Al2GaInN4 (space group P1)
functional: WC
remark: doubtful: it includes the strain energy of another functional's geometry
enthalpy of mixing ΔH_mix from the Cm end members GaAlN2 and InAlN2: 11.01 meV per atom